Simulation summary

[PW6B95-D3(BJ)//ωB97X-D3(BJ)] the gas-phase ligand exchange RuF5 + AlH(CH3)2 → RuHF4 + Al(CH3)2F (remark: not checked against measurements): H(products) − H(reactants) at 298 K = -282.2 kJ mol⁻¹
[r2SCAN+rVV10] polar orthorhombic (Pca21) HfO2 with Si on 6.25% of the cation sites, (111) film at +2% biaxial strain, one quasi-random Hf30Si2O64 cell, lowest unconstrained path found for polarization reversal in 32 formula units (remark: the polar phase is strongly distorted): transition-state cell volume normalized per cation site = 33.66 Å^3, calculated E_g (at the transition state) = 4.90 eV
[transition-state theory on r2SCAN+rVV10 (no better than guessing on published processes)] bare W(110) versus amorphous Si3N4 with 4.3 NH2 and 4.3 NH per nm², initial uptake of Mo(C6H6)2 after the inhibitor bis(dimethylamino)dimethylsilane (100 Pa; a full layer wherever it stays), precursor at 10 Pa (remark: this method missed its lab check on sticking probabilities; first steps on ideal surfaces, not a film's selectivity; one patch of a glass that a learned potential made; the limits are for a further step that takes 1 s or no time; the slab has a lower form; this approach missed its lab check on selectivity; uptake on Si3N4 may be too low; uptake on W(110) is rough): lower limit of log10 of the uptake-rate ratio W(110)/Si3N4 at 150 °C = 9.4, lower limit of log10 of the uptake-rate ratio W(110)/Si3N4 at 250 °C = 7.7, lower limit of log10 of the uptake-rate ratio W(110)/Si3N4 at 350 °C = 6.5, log10(uptake rate on W(110) / uptake rate on Si3N4) at 150 °C, upper limit = 13.1, log10(uptake rate on W(110) / uptake rate on Si3N4) at 250 °C, upper limit = 10.5, log10(uptake rate on W(110) / uptake rate on Si3N4) at 350 °C, upper limit = 8.8
[transition-state theory on r2SCAN+rVV10] amorphous SiO2 surface with an OH density of 4.1 nm⁻², etch step (*O)SiF3 + HCl(g) → *OH + SiClF3(g) (HCl breaking the last Si-O back bond; once the site has reacted with 1 HF), at a site where one Si atom starts bonded to F at 1.56, F at 1.57, F at 1.57, O at 1.59 Å, 1.45 nm² cell (remark: this method missed its lab check on barriers; one patch of a glass that a learned potential made; one site of one small amorphous model; the surface is metastable, as it has a lower form): log10 of the rate per empty site in s⁻¹ for gas-phase reactant at 1 Torr crossing the barrier at 25 °C = -14.4, log10 of the rate per empty site in s⁻¹ for gas-phase reactant at 1 Torr crossing the barrier at 250 °C = -7.4, log10 of the rate per empty site in s⁻¹ for gas-phase reactant at 1 Torr crossing the barrier at 600 °C = -3.5, log10(k/s⁻¹) from the adsorbed state at 25 °C = -9.7, log10(k/s⁻¹) from the adsorbed state at 250 °C = -0.5, log10(k/s⁻¹) from the adsorbed state at 600 °C = 4.4
[scalar-relativistic Hartree-Fock] an isolated pair of neutral In and Ba atoms, lowest electronic state found, relative to the separate atoms (remark: not checked against measurements): interatomic potential at 2.4 Å = 2.641 eV, interatomic potential at 2.6 Å = 1.144 eV, interatomic potential at 2.8 Å = 0.322 eV
[ωB97X-D3(BJ)] gaseous TiF4(NH3), name: amminetetrafluorotitanium: ZPE correction = 1.315 eV
[r2SCAN with a full core hole] Ga2O3 in the amorphous phase, O atom (neighbours Ga at 1.82 Å (which has 4 O), Ga at 1.87 Å (5 O), Ga at 1.94 Å (5 O); 3.14 Å from the defect) at an O vacancy (charge +2; the missing O was bonded to 3 Ga; nearest metals Ga at 1.8 Å, Ga at 2.2 Å, Ga at 2.4 Å, Ga at 2.4 Å and Ga at 3.2 Å), 1 eV broadening, energy scale calibrated to ZnO's measured peak (remark: such values missed their lab check; a learned potential made the glass; includes a lasting rearrangement of the glass): leading-edge position of the O K-edge XAS at σ_abs = 0.25 Mb = 532.82 eV, O K-edge XAS centroid (528–548 eV) = 539.10 eV, location of the 1st of 2 maxima in the O K-edge absorption cross-section = 534.9 eV, O K-edge absorption peak energy (2nd of 2 peaks) = 543.2 eV
[DD-PBE0 on HSE06 geometries] rutile TiO2 (P42/mnm), W on Ti's site, charge +1, spin 1/2, about D2h symmetry, nucleus: O with 3 Ti at 1.94 to 1.96 Å, 5.44 Å from the atom with the most spin, mean of 4 alike: isotropic ¹⁷O HFCC = -2.54 MHz, anisotropic ¹⁷O hyperfine coupling constant b (A∥ = a + 2b) = 0.15 MHz, ¹⁷O nuclear quadrupole coupling e²Qq/h = 1.38 MHz, Voronoi spin population of the atom = 0.000 electrons
[LAK + Boltzmann transport with a constant mean free path] BaTl2 (P6_3/mmc), r2SCAN structure (remark: not checked against measurements): three-axis average of the transverse orbital MR at a field-mean free path product of 100 T nm = 6.2 %, three-axis average of the transverse orbital MR at a field-mean free path product of 1000 T nm = 130 %, orbital LMR at B × MFP = 100 T nm (mean of three axes) = 2.1 %, orbital LMR at B × MFP = 1000 T nm (mean of three axes) = 19 %
[ωB97M-V//ωB97X-D3(BJ)] gaseous RuH, name: ruthenium monohydride (remark: not checked against measurements; spin-contaminated): electron affinity (vertical) = 0.65 eV, adiabatic electron affinity = 0.66 eV, vertical detachment energy of the anion = 0.65 eV
[optB88-vdW//rev-vdW-DF2] SiH2CH2CHCH2* → CH2CHCH2* + SiH2* reaction on nickel-terminated δ-Ni2Si(100) (axes b < a < c) (remark: not checked against measurements): reaction energy at infinite separation of the adsorbed species = 0.45 eV
[DFT-HSE06] diamond cubic Si (Fd-3m), Sn migration by the vacancy mechanism, path: the lowest for long-range travel, on Si's site, paired with a vacancy of Si, charge -1 (remark: the same calculation in r2SCAN missed its lab check): lowest eigenvalue of the saddle-point elastic dipole tensor relative to the orientation-averaged ground state (positive for lattice expansion) = -16.3 eV, ΔP_2 (ΔP_1 ≤ ΔP_2 ≤ ΔP_3), principal values of the saddle-point elastic dipole minus the orientation-averaged ground-state dipole, positive = expansive = 0.8 eV, max. principal value of the migration dipole tensor, transition state minus orientational average of the ground state (> 0 for expansion) = 6.6 eV
[r2SCAN+rVV10] Lu-Nb co-doped m-HfO2 (P21/c), 12.5 cat% Lu and 12.5 cat% Nb, stress-free, one quasi-random Hf24Lu4Nb4O64 cell: average Bader charge per Lu atom = 2.21 e, average Bader charge per Hf atom = 2.72 e, average Bader charge per Nb atom = 2.88 e, average Bader charge per O atom = -1.34 e
[DFT (LDA)] orthorhombic HfO2 (Pca21, No. 29) with 6.25% of its cations replaced by Al, one (001) cation plane being filled before the adjacent one is started, and 1.56% of its O sites left vacant to balance the charge, stress-free, Hf30Al2O63 cell, uniform polarization reversal with oxygen crossing the cation planes, through Pbcm (remark: not checked against measurements): ferroelectric switching barrier = 135.4 meV per formula unit, energy difference between the reversed and initial states at fixed dopant positions = -0.1 meV per formula unit, P_s = ΔP/2 along the c axis = 69.0 μC/cm²
[LAK on r2SCAN geometries] amorphous InGaZnO4, In atom (neighbours O at 2.04, 2.17, 2.18, 2.25, 2.32 and 2.56 Å; nearest metal Zn at 3.12 Å; 5.46 Å from the defect) at an O vacancy (charge +1; the missing O was bonded to 1 Ga and 2 Zn; nearest metals Ga at 1.7 Å, Zn at 2.1 Å, Zn at 2.4 Å, Ga at 3.2 Å and Ga at 3.4 Å) (remark: a learned potential made the glass; it may ionize in a larger cell; this form is never the stable one in HSE06): integrated s spin density within the atom's PAW sphere = 0.002 electrons, on-site p spin magnetisation within the PAW radius = 0.001 electrons, l = 2 spin population in the atom's PAW augmentation sphere = 0.000 electrons
[HSE06-D3(BJ)//r2SCAN+rVV10] amorphous HfO2 with 6.7 OH per nm², reaction O-H* + Zr(NMe2)4 → O-Zr(NMe2)3* + HNMe2 (Zr(NMe2)4 = tetrakis(dimethylamido)zirconium), 1.19 nm² cell (remark: not checked against measurements; one patch of a glass that a learned potential made): energy of the adsorbed products relative to the separated reactants = -2.20 eV, E(separated products) − E(separated reactants) = -1.09 eV, net reaction energy with reactants and products at infinite separation and the surface annealed = -2.24 eV, product desorption energy = 1.12 eV